DFT results

RbOH·2H2O in P4mm, compare: elements by GGA-PBE -> PBE band gap 4.43 eV
Co<sub>3</sub>VSe<sub>4</sub> in P-43m, No. 215, double counting: fixed, kelvin: 600 by PBEsol+DMFT at 600 K with a fixed double counting, paramagnetic -> E<sub>g</sub> (DMFT, paramagnetic) 0.0 eV, m*/m<sub>DFT</sub> from DMFT 5.0, DMFT Sommerfeld coefficient C<sub>el</sub>/T per formula unit 86.6 mJ/(mol K²), DMFT long-time local moment along one axis in the paramagnetic state, maximum over sites 1.7 Bohr magnetons, maximum instantaneous local moment along a single axis (DMFT) 2.30 Bohr magnetons
Cr<sub>6</sub>Ni<sub>16</sub>Si<sub>7</sub> in Fm-3m, No. 225 by r²SCAN -> net spin moment 0.28 μ_B/atom
Cs<sub>3</sub>Co<sub>2</sub>Fe<sub>2</sub>O<sub>8</sub> in P1, No. 1 by r2SCAN+U -> crystal density 4.38 g cm⁻³, energy above the convex hull of competing phases 44 meV/atom
Mo<sub>2</sub>Be<sub>10</sub>C<sub>7</sub> in R-3m, No. 166 by r²SCAN -> ΔE<sub>f</sub> -0.26 eV per atom
SrPa<sub>2</sub>O<sub>6</sub> in P-31m, No. 162 by DD-r2SCANH with spin-orbit coupling -> calculated band gap 6.05 eV
SrBiCuS3 in Pmmn by r²SCAN -> net spin moment 0.00 μ_B/atom
Co2B in I4/mcm by r²SCAN -> crystal density 8.28 g cm⁻³, cohesive energy of the solid 5.40 eV per atom, D(E<sub>F</sub>) 0.41 per eV per atom; vs lab value: density 8100 kg/m³